| Formula | Space group | System | Functional | Remark | Surface energy σ [J/m²] |
|---|---|---|---|---|---|
| BaLu2Te4 | Pnma | (001) surface | r2SCAN+rVV10 | - | 0.67 |
| orthorhombic BaCaGdNbO6 | P222, No. 16 | (001) surface plane | r²SCAN | - | 1.04 |
| hexagonal LiZnSb | P63mc | (11-20) surface | r²SCAN | - | 0.52 |
| MnFeGa2 | I4/mmm | (112) surface | r²SCAN | - | 1.23 |
| chalcopyrite BeSnAs2 | - | (114) surface plane | r2SCAN+rVV10 | - | 1.06 |
| SrAg2SnS4 | I222 | (011) surface | r²SCAN | - | 0.38 |
| trigonal Ti3Cu4Al2 | P-3m1, No. 164 | (11-20) surface plane | r²SCAN | - | 1.86 |
| kesterite Cu2ZnSnSe4 | I-4 | (123) surface | r2SCAN+rVV10 | - | 0.61 |
| cubic ordered Hf0.125Ti0.875N | Fm-3m, No. 225 | (100) surface plane | r²SCAN | - | 1.49 |
| MAB phase Mn2AlB2 | - | (010) surface plane | r²SCAN | - | 1.92 |
| Fe6CoSi | P4/mmm | (102) surface | r²SCAN | - | 2.57 |
| rhombohedral RbNdS2 | R-3m, No. 166 | (10-17) surface plane | r2SCAN+rVV10 | - | 0.56 |
| orthorhombic Ho3AlC3 | Pmma, No. 51 | (101) surface plane | r2SCAN+rVV10 | - | 1.55 |
| hexagonal NbMn2 | P63/mmc, No. 194 | (11-20) surface plane | r²SCAN | - | 2.22 |
| GdZnGa | P63/mmc | (10-12) surface | r²SCAN | - | 1.16 |
| cubic Mg16S15I | I-43m, No. 217 | (321) surface plane | r²SCAN | perhaps lowered by a distortion | 0.68 |
| monoclinic La3Ni2Ga3 | C2/m, No. 12 | (20-1) surface plane, spin-unpolarized | r²SCAN | - | 0.98 |
| tetragonal Ti2GaSb3 | P-4m2, No. 115 | (112) surface plane | r²SCAN | - | 0.95 |
| orthorhombic Ag8CrSn3Te4S8 | Fmm2, No. 42 | (111) surface plane | r2SCAN+rVV10 | perhaps lowered by a distortion | 0.49 |
| hexagonal CaRh6As4 | P-6m2, No. 187 | (11-21) surface plane | r²SCAN | - | 1.37 |
| rhombohedral Rb3CuSe2 | R-3c, No. 167 | (11-20) surface plane | r2SCAN+rVV10 | - | 0.27 |
| rhombohedral V6Fe7 | R-3m, No. 166 | (10-17) surface plane | r²SCAN | - | 2.58 |
| W5Si3-type V5Si3 | - | (301) surface plane | GGA-PBEsol | - | 2.90 |
| tetragonal CuBe2GaSe4 | I-4, No. 82 | (103) surface plane | r2SCAN+rVV10 | - | 0.75 |
| LuRh | Pm-3m | (221) surface | r²SCAN | - | 1.78 |
| trigonal Ti2V4O9 | P-3c1, No. 165 | (0001) surface plane | r2SCAN+U | - | 1.55 |
| monoclinic Ca3V2O8 | C2/m, No. 12 | (20-1) surface plane | r²SCAN | - | 0.70 |
| orthorhombic Ac7Rh5 | Cmcm, No. 63 | (021) surface plane | r²SCAN | - | 0.64 |
| orthorhombic Hf6Zr3N | Cmc21, No. 36 | (010) surface plane | r²SCAN | - | 1.99 |
| ZnZrB4C16N16 | P-3m1 | (0001) surface | r2SCAN+rVV10 | - | 0.22 |
| HT-TiPtGe | Pnma | (100) surface | r²SCAN | - | 1.87 |
| orthorhombic Mn9Fe4Ga11 | Cmmm, No. 65 | (130) surface plane | r²SCAN | - | 1.42 |